DFT results

Calculations on the (10-10) surface of Nb2CoAl3 (space group P63/mmc) (8.9 Å film) with DFT (r2SCAN) yield a work function of 3.97 eV.
With MS-B86bl, we obtain for monoclinic Mg<sub>2</sub>HfO<sub>4</sub> (space group C2/m, No. 12) a volume of 13.0 Å³/atom.
With hybrid DFT (HSE06), we obtain for a (001)-oriented surface of monoclinic RbBS<sub>3</sub> (space group P2<sub>1</sub>/c, No. 14) (5.6 Å slab) an electron affinity of 2.05 eV.
With BLYP, we obtain for a neutral selenium-site vacancy in orthorhombic Ag<sub>3</sub>SeF<sub>2</sub> (space group Immm, No. 71) (relative to the pure elements, supercell of 30 atoms) (remark: doubtful: it includes the strain energy of another functional's geometry) a defect formation energy of -0.06 eV.
With HISS, we obtain for a (110)-oriented surface of orthorhombic Ga<sub>3</sub>N<sub>2</sub>P (space group Cmc2<sub>1</sub>, No. 36) (10.2 Å slab) an ionization energy of 6.65 eV.
Calculations on the (101) surface of KTlSe2 (space group I4/mcm) (13.2 Å film) with hybrid DFT (HSE06) yield an electron affinity of 3.37 eV.
With DFT-PBEsol, we obtain for a (001)-oriented surface of orthorhombic VW<sub>2</sub>Si<sub>6</sub> (space group C222, No. 21) (19.3 Å slab) a calculated band gap of 0.00 eV.
With SevenNet-0 (machine-learned potential), we obtain for monoclinic Ge<sub>2</sub>SnTe<sub>4</sub> (space group C2/m, No. 12) a lowest optical phonon at the zone centre (negative if imaginary) of 20.25 cm⁻¹.
Calculations on the (11-20) surface of LaAlSi2 (space group P-3m1) (8.3 Å film) with HISS+SOC yield a calculated band gap of 0.00 eV.
With LDA+U, we obtain for phosphorus incorporated on the oxygen sublattice (site 5 of 5) in triclinic U<sub>3</sub>H<sub>2</sub>O<sub>10</sub> (space group P-1, No. 2) (1 out of 20) a net spin moment of the cell of 1 μB and a largest spin moment on one atom of 0.461 μB.
With DFT (r2SCAN), we obtain for tetragonal PdNi<sub>2</sub>Sn (space group P4/mmm, No. 123) an energy of formation of -0.21 eV/atom.
With hybrid DFT (HSE06), we obtain for a (11-20)-oriented surface of rhombohedral IrCo<sub>2</sub>AgAl<sub>4</sub> (space group R-3m, No. 166) (6.3 Å slab) (remark: doubtful: it includes the strain energy of another functional's geometry) a surface energy of 1.58 J/m2.
With DFT-PBEsol, we obtain for a (110) film of La3PdZn (about 10 Å thick (on the ordered crystal's own axes), with Nd for the outermost La) a net moment of 0.43 μB/atom.
With mTASK, we obtain for a (100)-oriented surface of monoclinic In<sub>3</sub>Al<sub>2</sub>P<sub>4</sub>As (space group C2, No. 5) (4.5 Å slab) an electron affinity of 3.81 eV.
Calculations on a (11-20)-oriented surface of hexagonal Co<sub>5</sub>Cu (space group P-6m2, No. 187) (3.7 Å slab) with hybrid DFT (HSE06) (remark: doubtful: the run may have ended in a false, metastable or unconverged electronic or spin state) yield a density of states within about 0.2 eV of the Fermi level of 0.178 states/eV per atom, a spin polarisation near the Fermi level of 17.25 % and a largest spin moment on one atom of 2.271 μB.
With DFT (r2SCAN), we obtain for orthorhombic HgP<sub>2</sub> (space group Pna2<sub>1</sub>, No. 33) an energy of formation of -0.01 eV/atom.